Simulation summary

Crystal, Symmetry, System, Method, Remark, Result
Ca3Pd, Pnma, "r2SCAN structure, axes c < a < b", LAK, -, "product ρλ of resistivity and mean free path (constant mean free path, along a) 24.8 ×10⁻¹⁶ Ω m²; product ρλ of resistivity and mean free path (constant mean free path, along b) 31.6 ×10⁻¹⁶ Ω m²; product ρλ of resistivity and mean free path (constant mean free path, along c) 23.2 ×10⁻¹⁶ Ω m²; product ρλ of resistivity and mean free path (constant mean free path, from the conductivity's mean over directions) 26.1 ×10⁻¹⁶ Ω m²"
substitutional lanthanum on the hafnium site in a monoclinic HfO2(010) capacitor with two Mo(110) electrodes and 5.6 extra oxygen atoms per square nanometer, -, "5.3 Å from the electrode's outer plane at interface 1, in the monoclinic HfO2, at a site bonded to 7 O, 9.4×10¹³ per cm²", DFT-HSE06, one site in one model; a hybrid's energy for a metal is a doubtful reference; not checked against measurements, formation energy at the electrode's Fermi level (against double hcp La and hcp Hf) 1.02 eV
gaseous SO2F, -, name: fluorodioxosulfur, ωB97X-D3(BJ), -, harmonic wavenumber (mode 1 of 6 in ascending order) 413 cm-1; harmonic wavenumber (mode 2 of 6 in ascending order) 437 cm-1; harmonic wavenumber (mode 3 of 6 in ascending order) 541 cm-1; harmonic wavenumber (mode 4 of 6 in ascending order) 791 cm-1; harmonic wavenumber (mode 5 of 6 in ascending order) 1168 cm-1; harmonic wavenumber (mode 6 of 6 in ascending order) 1365 cm-1
polar orthorhombic (Pca21) Hf0.5Zr0.5O2 with Ga on 12.5% of the cation sites and compensating vacancies on 3.12% of the O sites, -, "stress-free, one quasi-random Hf14Zr14Ga4O62 cell", DFT-HSE06, not checked against measurements; the polar phase is strongly distorted, mean optical permittivity 4.40
"fluorinated monoclinic HfO2(-111), with 18.3 F per nm²", -, "reaction Hf* + 4 F* + C2H6(g) → Hf vacancy + HfF3(C2H5)(g) + HF(g) at a top Hf atom (originally bonded to already come out onto the surface, 6.3 Å from its site, and has 6 F), in a rebuilt form of the surface, 1.31 nm² cell", HSE06-D3(BJ)//r2SCAN+rVV10, "r2SCAN+rVV10 missed its lab check on which materials etch; the surface has many rebuilt forms, and lower ones may exist; the surface is metastable, as it has a lower form", overall reaction energy per atom removed 4.87 eV
gas-phase ligand exchange Pt(acac)2 + AlH(CH3)2 → PtH(acac) + Al(acac)(CH3)2, -, acac: acetylacetonate, transition-state theory with Eckart tunneling on r2SCAN-D4//ωB97X-D3(BJ), "not checked against measurements; overstated, as the saddle lies below the reactants; the pair may be trapped as a complex", "log10 of the rate constant in cm³ molecule⁻¹ s⁻¹ (100 °C, high-pressure limit) -12.3; log10 of the rate constant in cm³ molecule⁻¹ s⁻¹ (200 °C, high-pressure limit) -12.8; log10 of the rate constant in cm³ molecule⁻¹ s⁻¹ (300 °C, high-pressure limit) -13.1; log10 of the rate constant in cm³ molecule⁻¹ s⁻¹ (400 °C, high-pressure limit) -13.3"
monolayer WSe2 capped with amorphous HfO2, -, W atom (bonded to 5 Se at 2.49 to 2.53 Å and 2 W at 3.09 to 3.11 Å; 2.5 Å from the defect's centre; 3.1 Å into the monolayer WSe2 from the interface) at a Se vacancy (charge 0; 1.6 Å into the monolayer WSe2 from the interface) in a stack, PBEsol ΔSCF on HSE06+D3(BJ) geometries, atoms' shifts narrowly missed their lab check; one small model of the interface, core-level W 4f binding-energy shift (relative to the same atom without the defect) -0.01 eV; initial-state part of the W 4f shift (relative to the same atom without the defect) 0.03 eV; final-state (screening) part of the W 4f shift (relative to the same atom without the defect) -0.04 eV
CuAl2 intermetallic, No. 140, "random substitution of aluminum by copper, 6.2 per 100 lattice sites, or 9% of the Al sites, atoms at rest, averaged over directions", PBEsol + Kubo-Greenwood, not checked against measurements, residual resistivity 10.7 μΩ cm; residual resistivity per defect concentration 1.7 μΩ cm per % of sites
gas-phase reaction MoO2Br2 + cyclo[NHSiH2NHSiH2] → MoO(cyclo[NSiH2NHSiH2])(OH)Br2, -, second reactant: a molecular model of a silazane ring of two Si; surface modeled: silicon nitride, transition-state theory with Eckart tunneling on PBE0-D3(BJ)//ωB97X-D3(BJ), not checked against measurements; a structure keeps a stray imaginary mode, "log10 of the rate constant in cm³ molecule⁻¹ s⁻¹ (100 °C, high-pressure limit) -26.8; log10 of the rate constant in cm³ molecule⁻¹ s⁻¹ (200 °C, high-pressure limit) -24.5; log10 of the rate constant in cm³ molecule⁻¹ s⁻¹ (300 °C, high-pressure limit) -22.9; log10 of the rate constant in cm³ molecule⁻¹ s⁻¹ (400 °C, high-pressure limit) -21.8"
wurtzite InN, No. 186, Si_i, r2SCAN with HSE06 band edges, a further charge may be stable; a lower state may be missing; this method missed its lab check, highest stable charge 4 e; lowest stable charge 0.00 e
β-Si3N4(0001) with 6.0 NH2/nm² and 6.0 NH/nm², -, "band of the rock of NH2 bonded to Si (the lower in wavenumber of 2 such; one mode per cell) at the reacting site after the step N-H* + HfCp(NMe2)3 → N-Hf(C5H5)(NMe2)2* + HNMe2, 1.5 nm² cell", DFT-PBEsol, "not checked against measurements; the product may have lower forms; less sure, as it couples to atoms that were held; rough, from few k-points", "infrared intensity (per cell, summed over both in-plane directions) 42 km/mol"
gas-phase dissociative electron attachment e⁻ + AlH2(SiMe3) → AlH(SiMe3) + H⁻, -, -, r2SCAN-D4//ωB97X-D3(BJ), not checked against measurements, thermochemical threshold energy at 0 K 2.62 eV